Simulation summary

bare Cu(111) surface, one impact of a neutral 5 eV F atom, normally incident on a substrate at 0 K, aimed 0.1 Å off the outermost copper atom, along a line 0.10 Å from top-layer copper and 1.36 Å from copper 2.1 Å beneath the top; r2SCAN molecular dynamics (remark: not checked against measurements; the total energy wasn't well conserved; one trajectory, not a mean); lateral kinetic energy of the reflected F (as it comes clear): 0.23 eV